| Crystal | Space group | System | Theory | Remark | Result |
|---|---|---|---|---|---|
| rhombohedral NbTaCr2C4 | R-3m | (11-20) slab, 4.6 Å thick film | SevenNet-0 (machine-learned potential) | - | surface energy 2.41 J/m2 |
| Ba3AuGa | Fmmm | neutral Ba vacancy (4-fold site), 30-atom cell, from the pure elements | r2SCAN | - | formation energy 1.10 eV |
| rhombohedral elemental bismuth | R-3m | point defect Rh_Bi, 1 out of 32 | OFR2 | doubtful: it includes the strain energy of another functional's geometry | substitution energy 0.85 eV |
| Mg2CdZnSe4 | I-42m | (100) surface, 11.8 Å film | HISS | - | electron affinity 5.13 eV |
| monoclinic Sr4Zn2As2BiSb | Cm | - | PBEsol | - | transverse speed of sound in a polycrystal 2.161 km/s; elastic Debye temperature 230.2 K |
| Ag2SnTe3 | Cmc21 | (100) surface, 20.2 Å film | r2SCAN+D3(BJ) | - | surface energy 0.28 J/m2 |
| Fr2ZnTe2 | C2/c | neutral H interstitial, 30-atom cell | HLE16 | - | net spin moment of the cell 1 μB |
| monoclinic SnHf2S5Se | Cm | two-dimensional crystal, number of layers: 1 | PET-OMat-S+D3(BJ) (machine-learned potential) | - | cleavage energy 0.35 J/m2 |